[r2SCAN+rVV10] hydroxylated α-cristobalite SiO2(101) (single silanols, 4.9 OH/nm²), band of the O-H stretch of weakly hydrogen-bonded OH bonded to Si (the lower in wavenumber of 2 such; one mode per cell) at the reacting site before the step Hf-O-H* + TiCl4 → Hf-O-TiCl3* + HCl (earlier: HfCl4 binds at O-H and loses Cl as HCl, then H2O replaces the grafted group's Cl with OH, releasing HCl (three times)), 1.6 nm² cell (remark: not checked against measurements): infrared band strength per cell for out-of-plane polarisation = 16 km/mol